First-principles data

marcasite ferrous disulfide, +1% (001) biaxial strain by DFT-LDA -> lowest optical phonon frequency at Γ (imaginary shown as negative) 210.6 cm^-1